Calculated properties

Ga2AlBN4 (R3m) | r2SCAN+SOC | energy of formation -0.79 eV/atom
ordered SnSe0.25S0.75 (Cm, No. 8) | rVV10 | energy of formation -0.57 eV/atom
Ag5Cu (P-3m1, No. 164) | optB88-vdW | energy of formation 0.04 eV/atom
Ni5CuAl4 (P4/mmm, No. 123) | HSE06 (remark: doubtful: it includes the strain energy of another functional's geometry) | energy of formation -0.58 eV/atom
CaMgSi3 (Pmn21) | r²SCAN | energy of formation -0.11 eV/atom
Fe9ZnCd2 (Cmmm, No. 65) | TM (remark: doubtful: it includes the strain energy of another functional's geometry) | energy of formation 0.32 eV/atom
Ag4Br2I5Cl (Cm, No. 8) | rVV10 | energy of formation -0.49 eV/atom
ZrSn2SiO8 (Cmm2, No. 35) | PBEsol | energy of formation -2.37 eV/atom
Mn2InSbO6 (R3, No. 146) | PBEsol (remark: not the ground state) | energy of formation -1.43 eV/atom
ordered Sr1.75Ca0.25As (C2/m, No. 12) | PET-OMat-S (machine-learned potential) | energy of formation -0.88 eV/atom
Mg5TaO6 (C2/m, No. 12) | PBEsol (remark: doubtful: a missing or small moment may come from starting with too little spin, or none) | energy of formation -2.26 eV/atom
InAlPAs (Pmm2, No. 25) | LDA | energy of formation -0.38 eV/atom